Simulation summary

Calculations on Fe$_2$Ni$_3$Ru$_3$ in Pmmm (on the lattice of Fe2Co3Ni3) with PBEsol yield a net moment of 0.66 μB per atom.

Calculations on BrInPSn in R3m with rVV10 yield a density of states within about 0.2 eV of the Fermi level of 0.459 states/eV per atom and a mean Fermi velocity of 4.928 10⁵ m/s.

With MACE-MPA-0 (machine-learned potential), we obtain for Ba$_2$O$_6$TiZr in P4/mmm (+2.4% uniaxial strain along [001]) a volume of 14.5 Å³ per atom.

Calculations on Ge$_2$InSbTe$_5$ in P3m1 (P3m1 order with 30% unlike pairs) with rVV10 yield a density of states within about 0.4 eV of the Fermi level of 0.282 states/eV per atom and an energy relative to the P3m1 order with 20% unlike pairs of -2.397 meV/atom.

Calculations on Ge3C5 in P-43m with PBE yield a lowest optical phonon at the zone centre (negative if imaginary) of 221.8 cm⁻¹.

With PBE, we obtain for a 2D sheet of S$_3$SeWZr (remark: doubtful) a work function of 5.87 eV.

Calculations on In2ScAlO6 in P-6m2 with PBEsol yield a bulk modulus of 179 GPa.

Calculations on Ba2SnRuO6 in Fm-3m with SevenNet-l3i5 (machine-learned potential) yield a longitudinal speed of sound in a polycrystal of 5.916 km/s, a transverse speed of sound in a polycrystal of 3.175 km/s and an elastic Debye temperature of 436.3 K.